Computed values

* rhombohedral ZnCdSSe (#160), neutral missing Zn atom, 28-atom cell, from the pure elements: MACE-MPA-0 (machine-learned potential) defect formation energy 2.7 eV
* orthorhombic Mo2S3Se (#31), neutral missing S atom (site 1 of 3), 24-atom cell, from the pure elements: MACE-MPA-0+D3(BJ) (machine-learned potential) defect formation energy 3.2 eV
* triclinic WMoTe4 (#2), neutral missing Te atom (site 3 of 4), 24-atom cell, from the pure elements: optB88-vdW (remark: doubtful: it includes the strain energy of another functional's geometry) defect formation energy 2.8 eV
* monoclinic Cd3Mg2Te5 (#8), neutral native Mg interstitial, 30-atom cell, from the pure elements: DFT (r2SCAN) defect formation energy 1.6 eV
* rhombohedral ZrHfAl4C5 (#160), neutral missing Al atom (site 3 of 4), 33-atom cell, from the pure elements: PET-OMat-S (machine-learned potential) defect formation energy 5.9 eV
* LaBiGa2O6 (R3), neutral Bi-on-Ga antisite (site 1 of 2), 30-atom cell, from the pure elements: SevenNet-0+D3(BJ) (machine-learned potential) defect formation energy 3.4 eV
* trigonal SnSi4C3Ge2 (#156), neutral Si-on-Ge antisite defect (3-fold site), 30-atom cell, from the pure elements: DFT (r2SCAN) defect formation energy -0.2 eV
* BiSbSeTe2, neutral missing Bi atom in a sheet, 35-atom cell, from the pure elements: DFT-PBE defect formation energy 2.7 eV
* monoclinic InGa2P2As (#8), neutral missing Ga atom, 30-atom cell, from the pure elements: DFT-PBEsol defect formation energy 3.8 eV
* rhombohedral SnAl2PbO6 (#146), neutral missing Al atom (site 2 of 2), 40-atom cell, from the pure elements: DFT-PBEsol defect formation energy 7.5 eV
* CuPt-ordered Ga2PAs, neutral missing P atom, 28-atom cell, from the pure elements: DFT (r2SCAN) defect formation energy 4.1 eV
* orthorhombic TiHfO4 (#18), neutral missing Hf atom, 24-atom cell, from the pure elements: DFT-PBEsol defect formation energy 17.0 eV
* orthorhombic AlSc7N8 (#65), neutral missing Sc atom (site 1 of 3), 32-atom cell, from the pure elements: DFT-PBE (remark: doubtful: it includes the strain energy of another functional's geometry) defect formation energy 9.0 eV
* monoclinic Cd8Se5Te3 (#8), neutral missing Cd atom (site 7 of 8), 32-atom cell, from the pure elements: PET-OMAD-S (machine-learned potential) defect formation energy 2.6 eV
* tetragonal TiZrBa2O6 (#99), neutral missing O atom (next to 2 Zr), 40-atom cell, from the pure elements: DFT-PBE (remark: doubtful: it includes the strain energy of another functional's geometry) defect formation energy 6.4 eV
* GeSi2O6 (C2), neutral O vacancy (site 2 of 3), 36-atom cell, from the pure elements: SevenNet-l3i5 (machine-learned potential) defect formation energy 4.3 eV